DFT results

We ran rVV10 on HfTaSeTe₃ in Pm ((001) biaxial strain, ε_∥ = +2%, ε_⊥ = 0) and found that its density of states within about 0.2 eV of the Fermi level is 0.521 states/eV per atom, its energy relative to the unstrained cell is 7.437 meV/atom and its mean in-plane stress, positive in tension is 1.936 GPa. When Sr4PdAu3 in Pmm2 is calculated with GGA-PBEsol, the density of states within about 0.2 eV of the Fermi level is 0.478 states/eV per atom. We ran r²SCAN on MgMn₂Hg₂Te₅ in Cm (magnetic ordering: ferromagnetic) and found that its volume is 33.7 Å³/atom. We ran r²SCAN+D3(BJ) on Al5Sb3As2 in C2 and found that its calculated smallest direct gap is 1.896 eV. We ran r²SCAN on ordered Ge₀.₂₅Si₀.₇₅O₂ in P2/m (at the lattice parameters of SnSi₃O₈) and found that its mean distance to the nearest neighbour is 1.830 Å and its mean distance from the Ge site to its 6 nearest neighbours is 1.912 Å. When CoMn₃ in P4/nmm is calculated with GGA-PBEsol (remark: doubtful), the lattice constant a is 2.436 Å, the lattice constant c is 13.85 Å, the density is 9.047 g/cm³ and the mean distance to the nearest neighbour is 2.417 Å. We ran G0W0+BSE on MgGaF₅ in C2/c ((100) plane strained biaxially by -2.4%) and found that its binding energy of the lowest direct exciton is 1.940 eV, its energy of the lowest bright exciton is 9.153 eV and its refractive index at 589 nm with excitons is 1.411. When Y₂CuAgO₄ in P6̄m2 is calculated with MACE-MPA-0 (machine-learned potential), the elastic constant C44 is 13.94 GPa and the Poisson's ratio (Hill average) is 0.359. We ran r²SCAN on Co₄PtPd₂Ni₃ in P4mm and found that its formation energy is 0.03 eV/atom. We ran r²SCAN on WCo₂Ni in P4/mmm (-1.2% [001] uniaxial strain) and found that its mean Fermi velocity is 2.441 10⁵ m/s, its energy relative to the unstrained cell is 1.445 meV/atom and its uniaxial stress, positive in tension is -3.180 GPa. When Cu₂InGaS₄ in I4̄2m is calculated with HSE, the electron effective mass is 0.17 m_e. We ran EAM (force field) on AgCo4 in I4/m (+1.5% biaxial strain in the (001) plane) and found that its energy relative to the unstrained cell is 1.188 meV/atom and its mean in-plane stress, positive in tension is 0.921 GPa.